DFT results

K₂PdO₂ in #71 by DFT (PBE) → ΔEf -1.02 eV/atom
TaVO₅ in #62 by r2SCAN+U → mass per unit volume 4.50 g/cm3, ΔE vs. competing phases -37 meV atom⁻¹